Computed values

PBEsol gives a neutral Ti vacancy (site 2 of 2) in TiNbC (R3m) (24-atom cell) an electronic DOS in a window of about ±0.4 eV centered on the Fermi energy of 0.644 states/eV per atom.

PBEsol gives the (11-20) surface of CeAgGe (P63mc) (4.5 Å film) an E_surf of 1.25 J/m2.

r2SCAN gives the (001) surface of CdGeO3 (C2/c) (7.9 Å film) an ionization potential of 6.78 eV.

PBEsol gives the (110) surface of NiAlP (F-43m, cubic) (slab thickness = 15.4 Å) a computed bandgap energy of 0.00 eV.